## reaction Ru(dmbd)(CO)* → Ru(CO)* + dmbd* on Ru(0001), dmbd: 2,3-dimethylbutadiene
harmonic transition-state theory on optB88-vdW//rev-vdW-DF2 results
remark: the same calculation in rev-vdW-DF2 missed its lab check on barriers; no saddle, as the path falls straight to the products
log10 k_f(200 °C) in s⁻¹: 5.5
log10 k_f(300 °C) in s⁻¹: 6.7
log10 k_f(400 °C) in s⁻¹: 7.5
base-10 logarithm of the per-site reverse rate constant in s⁻¹ at 300 °C and unit coverages: 8.4